With rev-vdW-DF2, we obtain for the reaction Zr(cyclo[CCHCHCHCH])(Cp)* → Zr(Cp)* + cyclo[CCHCHCHCH]* on Al-terminated D023-ZrAl3(110) a dTS(Zr-C), breaking bond of 3.39 Å, an imaginary frequency of the transition state (magnitude, rigid slab) of 131 cm-1, a net Bader charge of the adsorbate at the transition state of -0.67 e and a ZPE(TS) − ZPE(reactant state) of -0.02 eV.